When As at the Ge position (As_Ge) (site 5 of 6) in Ge₆SiSn₅ (P3m1) (x_As = 5.56%) is calculated with HSEsol (remark: doubtful: the moment doesn't fit the electron count, so bands are partly filled on this k-mesh), the calculated gap between filled and empty levels is 0.000 eV, the net spin moment of the cell is 0.504 μB and the largest spin moment on one atom is 0.028 μB. When AsGaIn₅Sb₅ (Cm) is calculated with PBEsol, the energy of formation is -0.08 eV/atom. We ran LDA on a neutral Sn vacancy (site 4 of 4) in Sn2S2TeSe (P3m1) (36-atom cell, from the pure elements) (remark: doubtful: it includes the strain energy of another functional's geometry) and found that its defect formation energy is 1.11 eV. We ran MACE-MPA-0+D3(BJ) (machine-learned potential) on Cd at the Ga position (Cd_Ga) (next to 1 Ga, 2 Se and 1 Te) in Ga₃SeTe₂ (C2/m) (substituted fraction x = 1/18) and found that its substitution energy is 0.21 eV. We ran PBEsol on Al at the Zn position (Al_Zn) (6-fold site) in Mn₃O₈Zn₂ (P6₃mc) (substituted fraction x = 1/4) and found that its substitution energy is -3.97 eV. We ran r2SCAN on Al₃As₃BiGa (R3m) and found that its lattice constant a is 4.127 Å and its lattice constant c is 40.60 Å. We ran PBEsol on NiSi₂Ti (Pmmn) and found that its density of states within about 0.2 eV of the Fermi level is 0.334 states/eV per atom, its shear modulus (Hill average) is 60.24 GPa and its Young's modulus (Hill average) is 159.3 GPa. When Ga at the Ge position (Ga_Ge) (4-fold site) in ordered Sn₀.₅Ge₂.₅N₄ (R3̄m) (x_Ga = 10%) is calculated with PBEsol+D3(BJ), the net spin moment of the cell is 0.976 μB and the largest spin moment on one atom is 0.045 μB. We ran PBE on a (010) surface slab of InN₃ScY (thickness t ≈ 7 Å (ordered-cell indices), Ga substitution at the outermost Y sites) and found that its mean distance to the nearest neighbour is 2.215 Å, its height between the outermost atoms is 4.665 Å and its distance from a replaced site to the nearest atom of the rest of the film is 2.106 Å. When ordered Sn₀.₅Ge₀.₅ (Fmmm) is calculated with MACE-MPA-0 (machine-learned potential), the volume is 23.9 Å³/atom. We ran r²SCAN+D3(BJ) on a sheet of AsSbSe2Te (R3m) (3 layers) (remark: doubtful) and found that its ionization energy is 5.35 eV. When RuTa (R3̄m) is calculated with r2SCAN, the calculated band gap is 0.00 eV. When a (111) surface slab of Fe₃Pt (thickness: approx. 8 Å) is calculated with PBE, the net moment is 2.14 μB/atom. We ran PBEsol on CsRbSe(100) (P4/nmm) (5.7 Å slab) and found that its ionization energy is 3.04 eV. When ordered CdS₀.₅Se₀.₅(112̄0) (R3m) (6.4 Å slab) is calculated with PBE, the ionization energy is 5.76 eV. When a neutral missing Ge atom (V_Ge) in β-trigermanium tetranitride (germanium-rich, 42 atoms/cell) is calculated with PET-OMat-S (machine-learned potential), the defect formation energy is 8.84 eV. We ran PBE on In substituting for Sn in SnSi5 (P2/m) (1 in 4) and found that its substitution energy is 0.45 eV. We ran PBEsol on Li2VBiO6 (R3) and found that its volume is 11.0 Å³/atom. We ran PET-MAD-S 1.6 (machine-learned potential) on neutral Pt on the Ti site (Pt_Ti) in Pt₃Se₁₀Ti₂ (P3̄m1) (45-site supercell, all Δμ = 0 relative to the elemental phases) (remark: doubtful: it includes the strain energy of another functional's geometry) and found that its defect formation energy is 3.24 eV. We ran PBEsol on an isolated sheet of tin(II) oxide and found that its ionization energy is 5.51 eV. We ran HSE06 on Cs₂FI(100) (P4/mbm) (8.7 Å slab) and found that its calculated band gap is 3.26 eV. When Sb substituting for Ge (next to 2 Ge and 2 Si) in Ge5Si (Cm) (under +1% of biaxial strain in the (001) plane, 1 in 25) is calculated with PBEsol, the lattice constant a is 6.926 Å, the lattice constant b is 12.09 Å, the lattice constant c is 4.036 Å, the mean distance from the doped site to its 4 nearest neighbours is 2.628 Å and the change in volume per atom is 1.197 %. When PSi₇ (R3̄m) (closely spaced dopants) is calculated with r2SCAN (remark: doubtful), the interaction energy of the pair (negative for attraction) is 0.018 eV. We ran PBE on AsKMg(100) (P4/nmm) (4.6 Å slab) and found that its ionization energy is 2.72 eV. We ran PBEsol on SnGe2N4 (Pm) and found that its calculated widest gap near the Fermi level is 0.840 eV and its calculated gap between filled and empty levels is 0.840 eV. We ran WC on Fe6Sn2GeSi3 (P-6m2) and found that its density of states within about 0.4 eV of the Fermi level is 0.898 states/eV per atom, its spin polarisation near the Fermi level is -62.08 % and its largest spin moment on one atom is 1.056 μB. We ran SevenNet-l3i5 (machine-learned potential) on Ge₂N₄Si(010) (P2₁/m) (4.6 Å slab) and found that its surface energy is 2.25 J/m2. When LT-GePtTi(110) (10.6 Å slab) is calculated with PET-OMAD-S (machine-learned potential), the surface energy is 2.01 J/m2. When a neutral Si vacancy in fluorite-type CoSi2 (Fm-3m) (24-atom cell) is calculated with PBEsol, the density of states within about 0.4 eV of the Fermi level is 0.437 states/eV per atom. When YAl2InN4 (Cmmm) is calculated with PBE (remark: doubtful), the mean electronic relative permittivity is 7.922 and the long-wavelength refractive index (mean over directions) is 2.815. When Li at the Cu position (Li_Cu) in Al₄CuRh (I422) (substituted fraction x = 1/4) is calculated with PBEsol, the lattice constant a is 5.995 Å, the lattice constant c is 4.988 Å, the mean distance from the doped site to its 10 nearest neighbours is 2.577 Å and the change in volume per atom is 0.294 %. We ran LDA on ordered WS₁.₅Se₀.₅ (P3m1) and found that its calculated widest gap near the Fermi level is 0.788 eV and its calculated gap between filled and empty levels is 0.788 eV.